r²SCAN run on Li2PtSb in F-43m, (111) surface finished: surface energy = 0.6 J m-2
GGA-PBEsol run on ScTiB4 in P6/mmm finished: electrical resistivity of a square nanowire 8 nm wide at 300 K = 17.1 uOhm cm
r²SCAN run on Ra8Hg4Sn3Bi in Pmm2 finished: net magnetization = 0.0 μ_B/atom
r²SCAN run on Pd4CdSi3 in Pmn21, (210) surface finished: surface energy = 1.0 J m-2